Computed values

We ran vdW-DF2 on PtPdCuSn (I-4m2) and found that its formation energy from the elements is -0.23 eV atom⁻¹.